{"compound": "Zn₂AuMg", "space_group": "I4/mmm", "system": "(100) slab, 4.0 Å thick film", "method": "r²SCAN", "specific surface energy [J/m^2]": 0.95}
{"compound": "AuMgP", "space_group": "P3m1", "system": "(112̄0) slab, 4.1 Å thick film", "method": "HSE", "remark": "doubtful: this k-mesh is coarse for a metal", "EA [eV]": 3.92}
{"compound": "Zn₂Ag₂SrBa", "space_group": "P3̄m1", "system": "V_Ag×, periodic cell with 24 atoms", "method": "TM", "average DOS within approximately ±0.4 eV of the Fermi level [states/eV per atom]": 0.705}
{"compound": "PtZr₄HfS₁₂", "space_group": "C2/m", "method": "HSE06+D3(BJ)", "remark": "doubtful: it includes the strain energy of another functional's geometry", "ΔE_mix vs. P3̄1m Zr₂PtS₆ and P3̄1m HfZr₂S₆ [meV/atom]": 4.178}